| crystal | symmetry | case | functional | median free path (heat carriers) [nm] | median speed (heat carriers) [km/s] | median lifetime (heat carriers) [ps] |
|---|---|---|---|---|---|---|
| Y3InS6 | Pnnm | T = 300 K | r2SCAN | 7.6 | 2.2 | 3.5 |